Calculated properties

BaRuO3 (P21/m) (on the lattice of SrRuO3) was studied in HSE06, where its elastic-constant Debye temperature TD equals 458.3 K.
Within r2SCAN+D3(BJ), ScAl3S4F4 (P3m1) is found to have an elastic stiffness constant C33 of 22.14 GPa, an elastic stiffness constant C44 of 10.91 GPa and a ν_VRH of 0.305.
Within OFR2, CoAu5 (P4/mmm) ((001) in-plane biaxial strain of +1.5%) is found to have a calculated electronic band gap of 0.00 eV.
Within PBEsol, Ta4Cr2C3 (P3m1) is found to have a V/N of 12.3 Å³ per atom.